Compound; Space group; Case; Method; Remark; Result
SnSi3CGe3; Cm, #8; -; PET-MAD-S 1.6 (machine-learned potential); -; formation energy from the elements 0.16 eV atom⁻¹
Nb2S5; Pmmn; sheet, 1 layer; r²SCAN+D3(BJ); -; energy of cleavage 0.25 J m⁻²
ordered In0.4Ga0.4Al0.2Sb; Cm, #8; -; DFT-PBE; -; mean nearest-neighbour (NN) distance of antimony for a coordination number of 4 2.766 Å
Sr2MgWO6; Fm-3m; -; DFT-PBE; -; bulk modulus B 131 GPa
AuAg; P-6m2; -; DFT-PBE; -; "lattice constant a 2.913 Å; lattice parameter c 4.857 Å; ρ 14.18 g cm⁻³; average nearest-neighbour interatomic distance 2.913 Å; shortest nearest-neighbor distance 2.913 Å"
YLuO3; R3c; -; DFT-PBEsol; doubtful; hole eff. mass (directional harmonic avg.) 1.791 mₑ
TaNb3N4; C2; -; DFT-PBE; doubtful; hole eff. mass (directional harmonic avg.) 0.844 mₑ
beta-Ge3N4; P63/m; Si substituting for Ge, 1 in 12; vdW-DF-cx; doubtful: it includes the strain energy of another functional's geometry; energy of substitution -2.60 eV